{"formula": "tetragonal Zr2TcAl intermetallic", "sg": "No. 123", "case": "(102) surface plane", "xc": "DFT-r2SCAN", "surface energy σ [J/m2]": 2.0}
{"formula": "tetragonal palladium thallium arsenide (Pd5TlAs)", "sg": "No. 123", "case": "(111) surface plane", "xc": "DFT-r2SCAN", "surface energy σ [J/m2]": 1.3}
{"formula": "Zr5Sb3S", "sg": "P63/mcm", "case": "(0001) surface", "xc": "DFT-r2SCAN", "surface energy σ [J/m2]": 1.2}
{"formula": "ScMoSi", "sg": "P-62m", "case": "(11-21) surface", "xc": "DFT-r2SCAN", "surface energy σ [J/m2]": 1.9}
{"formula": "Bi3ScTa12O36", "sg": "Cm", "case": "(110) surface", "xc": "DFT-r2SCAN", "surface energy σ [J/m2]": 1.1}
{"formula": "cubic yttrium zinc tin sulfide (Y16Zn7SnS32)", "sg": "No. 215", "case": "(310) surface plane", "xc": "DFT-r2SCAN", "surface energy σ [J/m2]": 0.7}
{"formula": "orthorhombic thorium tantalum carbide (ThTaC2)", "sg": "No. 62", "case": "(112) surface plane", "xc": "DFT-r2SCAN", "surface energy σ [J/m2]": 2.1}
{"formula": "rhombohedral Ta2Mo5 intermetallic", "sg": "No. 166", "case": "(20-25) surface plane", "xc": "DFT-r2SCAN", "surface energy σ [J/m2]": 3.3}